Simulation summary

compound	space group	case	theory	remark	result
GaIn3PSb3	R3m	2 GPa	r2SCAN	-	density of states within about 0.2 eV of the Fermi level 0.028 states/eV per atom
ZnAgCd2	P4mm	-	HISS	-	computed band gap 0.0 eV
BiCs2OF5	I4mm	-	r2SCAN	-	energy of formation -2.4 eV/atom
Cd2MnS3	P63mc	+3% biaxial strain in the (11-20) plane	HLE17	not the ground state	largest spin moment on one atom 4.563 μB